First-principles data

triclinic Au1 Ga2 In1 O6 (space group P$\bar{1}$) | r²SCAN | formation energy -1.5 eV per atom